1. PbCdI4 (space group P2/m), sheet, 1 layer: MS2 (remark: doubtful: it includes the strain energy of another functional's geometry) enthalpy of formation -0.7 eV/atom
2. cesium tin lead bromide (Cs₃SnPb₂Br₉) (space group P3̄m1, trigonal): MACE-MPA-0 (machine-learned potential) enthalpy of formation -1.4 eV/atom
3. CdZnSeTe (space group R3m, rhombohedral): GGA-PBEsol enthalpy of formation -0.5 eV/atom
4. Sr2S3 (space group I41md): PBEsol+D3(BJ) enthalpy of formation -2.0 eV/atom
5. WSeTe (space group P3̄m1, trigonal): DFT-LDA (remark: doubtful: it includes the strain energy of another functional's geometry) enthalpy of formation -0.3 eV/atom
6. In₂Al₅AsSb₆ (space group Cm, monoclinic): DFT-LDA (remark: doubtful: it includes the strain energy of another functional's geometry) enthalpy of formation -0.2 eV/atom
7. Rb₂Cu₂Cl₃Br₃ (space group Cm, monoclinic): GGA-PBE (remark: doubtful: it includes the strain energy of another functional's geometry) enthalpy of formation -1.0 eV/atom
8. mackinawite (iron monosulfide): SevenNet-l3i5 (machine-learned potential) (remark: doubtful: it includes the strain energy of another functional's geometry) enthalpy of formation -0.6 eV/atom; vs experiment: FeS (troilite, P-62c): formation enthalpy = -100 kJ/mol (298.15 K)
9. GaAl₂B₅N₈ (space group Pm, monoclinic): PET-OMAD-S (machine-learned potential) enthalpy of formation -1.0 eV/atom
10. intermetallic NiCu₉ (space group P6̄m2, hexagonal): WC (remark: doubtful: it includes the strain energy of another functional's geometry) enthalpy of formation 0.0 eV/atom
11. In₄Ga₄Sb₇As (space group Pm, monoclinic): GGA-PBE enthalpy of formation -0.1 eV/atom
12. Sn₃S₅Se (space group Cm, monoclinic): PBE+D3(BJ) enthalpy of formation -0.5 eV/atom
13. Ag₂PbGeS₄ (space group Aem2, orthorhombic): r²SCAN (remark: doubtful: it includes the strain energy of another functional's geometry) enthalpy of formation -0.3 eV/atom; vs experiment: Ag2PbGeS4 (phase not stated): formation enthalpy = -303.6 kJ/mol (298 K, saturated solid solution based on the compound, extrapolated from 240-290 C, EMF)
14. mercury aluminum indium telluride (Hg₂AlIn₃Te₈) (space group C2, monoclinic): PBEsol+D3 enthalpy of formation -0.3 eV/atom
15. molybdenum cobalt sulfide (Mo₂CoS₄) (space group C2/m, monoclinic): r²SCAN (remark: doubtful: it includes the strain energy of another functional's geometry) enthalpy of formation -0.7 eV/atom
16. BiSb₃O₂S₄, nanosheet: SCAN (remark: doubtful: it includes the strain energy of another functional's geometry) enthalpy of formation -0.6 eV/atom
17. BiBr₃ (bismuth(III) bromide) (space group C2/m, monoclinic), nanosheet, 1L: PBE+D4 (remark: doubtful: it includes the strain energy of another functional's geometry) enthalpy of formation -0.9 eV/atom
18. platinum ruthenium nickel silicide (PtRu₃Ni₂Si₃) (space group Amm2, orthorhombic): GGA-PBE (remark: doubtful: it includes the strain energy of another functional's geometry) enthalpy of formation -0.5 eV/atom
19. indium aluminum oxide (In₃AlO₆) (space group Cm, monoclinic): GGA-PBEsol enthalpy of formation -1.9 eV/atom
20. In₃Ga₂P₄As (space group R3m, rhombohedral): GGA-PBEsol (remark: doubtful: it includes the strain energy of another functional's geometry) enthalpy of formation -0.2 eV/atom
21. Nb4V2C3 (space group C2/m): GGA-PBE enthalpy of formation -0.5 eV/atom
22. titanium molybdenum silicide (TiMoSi₂) (space group P2₁/m, monoclinic): DFT-LDA enthalpy of formation -0.6 eV/atom
23. FeB (space group Cmcm): GGA-PBEsol (remark: doubtful: it includes the strain energy of another functional's geometry) enthalpy of formation -0.4 eV/atom; vs experiment: FeB (Pnma): formation enthalpy = -70 kJ/mol, or -0.363 eV/atom (approximate value)
24. chalcopyrite MgSiAs2 (space group I-42d): AM05 (remark: doubtful: it includes the strain energy of another functional's geometry) enthalpy of formation -0.3 eV/atom